Calculated properties

| formula | symmetry | method | remark | mixing energy relative to Cu2SiS3 and Cu2SiSe3 in the Cmc21 structure [meV/atom] |
|---|---|---|---|---|
| monoclinic ordered Cu2SiSe2.5S0.5 | Cm | N12 | doubtful: it includes the strain energy of another functional's geometry | 11.08 |